Simulation summary

## Cu3Ni [#166], Au atom occupying a Cu lattice site (Au_{Cu}) (site 3 of 4), 4.17% Au substitution
r2SCAN+SOC results
remark: doubtful: differences from other cells or methods may come from unequal k-meshes, smearings or other settings
near-Fermi-level density of states (DOS, window half-width ≈ 0.4 eV): 0.607 states/eV per atom

## BiCa2O6Sn [#146], neutral Ca self-interstitial (Ca_{i}), 30-atom host supercell
SCAN+rVV10 results
remark: doubtful: the average over energy may be far from the value at the Fermi level itself, and can even change the other way
near-Fermi-level density of states (DOS, window half-width ≈ 0.4 eV): 0.092 states/eV per atom